First-principles data

Mo<sub>3</sub>TaSi<sub>2</sub>Ge<sub>6</sub> (Pm), W<sub>Mo</sub> center (next to 5 Ge and 4 Si), 1 in every 6 substituted by r2SCAN → cell parameter a 6.331 Å, unit-cell edge length b 3.422 Å, unit cell dimension c 8.616 Å, average of the 9 shortest interatomic distances from the doping site 2.659 Å, change in average atomic volume -0.045 %
WNb<sub>2</sub>TiC<sub>2</sub> (Pm), Si<sub>C</sub> center (next to 5 Nb and 1 Ti), 1 in every 8 substituted by r2SCAN → cell parameter a 4.890 Å, unit-cell edge length b 3.121 Å, unit cell dimension c 10.87 Å, average of the 6 shortest interatomic distances from the doping site 2.374 Å, change in average atomic volume 3.822 %
BiAgF<sub>5</sub> (C2/c), Hg<sub>Ag</sub> center, 1 in every 4 substituted by PBEsol → cell parameter a 9.305 Å, unit-cell edge length b 7.618 Å, unit cell dimension c 7.606 Å, average of the 4 shortest interatomic distances from the doping site 2.216 Å, change in average atomic volume 1.467 %
Mo2RuSe4 (P-1), S substituting for Se (site 4 of 4), 1 in 16 by HSE06 → cell parameter a 6.630 Å, unit-cell edge length b 6.674 Å, unit cell dimension c 6.793 Å, average of the 4 shortest interatomic distances from the doping site 2.449 Å, change in average atomic volume -0.781 %
15R-SiC, Bi<sub>Si</sub> center (site 3 of 5), 1 in every 20 substituted by r2SCAN → cell parameter a 3.112 Å, unit cell dimension c 38.23 Å, average of the 4 shortest interatomic distances from the doping site 2.160 Å, change in average atomic volume 3.472 %
AlBaGe (P6<sub>3</sub>/mmc), Rb<sub>Ba</sub> center (site 1 of 2), 1 in every 16 substituted by r2SCAN → cell parameter a 4.348 Å, unit cell dimension c 20.93 Å, average of the 12 shortest interatomic distances from the doping site 3.687 Å, change in average atomic volume 0.368 %
Al<sub>3</sub>Fe<sub>2</sub>Si (Fd-3m), Cu<sub>Al</sub> center, 1 in every 12 substituted by r2SCAN → cell parameter a 10.63 Å, average of the 14 shortest interatomic distances from the doping site 2.737 Å, change in average atomic volume -1.066 %
Ga<sub>2</sub>In<sub>2</sub>P<sub>3</sub>As (Cm) by r2SCAN → cell parameter a 15.07 Å, unit-cell edge length b 4.042 Å, unit cell dimension c 7.002 Å
SnCu<sub>2</sub>Cl<sub>6</sub>, 2D sheet by r2SCAN → cell parameter a 6.410 Å, thickness excluding van der Waals radii 2.870 Å
GeGa<sub>2</sub>O<sub>4</sub> (Ama2), Sn<sub>Ga</sub> center, 1 in every 12 substituted by HSE06 → cell parameter a 8.217 Å, unit-cell edge length b 10.10 Å, unit cell dimension c 5.105 Å, average of the 4 shortest interatomic distances from the doping site 2.083 Å, change in average atomic volume 1.241 %
TiZnIn2 (P4/mmm), Mn substituting for Ti, 12.5% Mn by r2SCAN → cell parameter a 4.251 Å, unit cell dimension c 4.121 Å, average of the 12 shortest interatomic distances from the doping site 2.969 Å, change in average atomic volume 0.428 %
PtTiO<sub>4</sub> (I4<sub>1</sub>md), N<sub>O</sub> center (next to 2 Pt and 1 Ti), 1 in every 24 substituted by r2SCAN → cell parameter a 6.502 Å, unit cell dimension c 6.095 Å, average of the 3 shortest interatomic distances from the doping site 2.003 Å, change in average atomic volume 0.303 %
bcc Nb, Ba<sub>Nb</sub> center, 6.25% Ba doping by r2SCAN → cell parameter a 3.344 Å, average of the 8 shortest interatomic distances from the doping site 2.983 Å, change in average atomic volume 3.856 %
BiTe (P-3m1), Au substituting for Bi (site 2 of 3), 1 in 18 by r2SCAN+D3(BJ) → cell parameter a 4.386 Å, unit cell dimension c 24.50 Å, average of the 6 shortest interatomic distances from the doping site 2.984 Å, change in average atomic volume -1.964 %
AuAgIn (I4mm) by r2SCAN → cell parameter a 3.629 Å, unit cell dimension c 8.743 Å, ρ<sub>calc</sub> 12.10 g/cc, avg. NN distance r<sub>NN</sub> 2.894 Å, shortest interatomic contact 2.885 Å
Au<sub>2</sub>CaGe<sub>2</sub> (I4/mmm), Sb<sub>Ge</sub> center, 1 in every 10 substituted by r2SCAN → cell parameter a 4.471 Å, unit cell dimension c 10.48 Å, average of the 5 shortest interatomic distances from the doping site 2.833 Å, change in average atomic volume 2.441 %